Computed values

silver indium selenide (space group I4$_1$/amd, No. 141) / LDA (remark: doubtful: it includes the strain energy of another functional's geometry) / energy relative to the I$\bar{4}$2d phase 29.14 meV atom⁻¹
α-quartz silica / SevenNet-l3i5 (machine-learned potential) / energy relative to the I$\bar{4}$2d phase 9.97 meV atom⁻¹
magnesium indium selenide (space group R$\bar{3}$m, No. 166) / MACE-MPA-0+D3(BJ) (machine-learned potential) / energy relative to the I$\bar{4}$2d phase -41.60 meV atom⁻¹
silver gallium sulfide (space group R3m, No. 160) / PBE / energy relative to the I$\bar{4}$2d phase 177.1 meV atom⁻¹
In$_2$SbAs (space group P$\bar{4}$m2, No. 115) / r2SCAN+D3(BJ) (remark: doubtful: it includes the strain energy of another functional's geometry) / energy relative to the I$\bar{4}$2d phase 14.39 meV atom⁻¹
InAlN$_2$ (space group Pna2$_1$, No. 33) / PET-OMAD-S (machine-learned potential) / energy relative to the I$\bar{4}$2d phase -17.05 meV atom⁻¹
CuGaS2 (space group R3m) / r2SCAN / energy relative to the I$\bar{4}$2d phase 176.3 meV atom⁻¹
cadmium tin arsenide (space group R$\bar{3}$m, No. 166) / PBE (remark: doubtful: it includes the strain energy of another functional's geometry) / energy relative to the I$\bar{4}$2d phase 142.0 meV atom⁻¹
germanium disulfide (space group Pa$\bar{3}$, No. 205) / LDA (remark: doubtful: it includes the strain energy of another functional's geometry) / energy relative to the I$\bar{4}$2d phase 273.2 meV atom⁻¹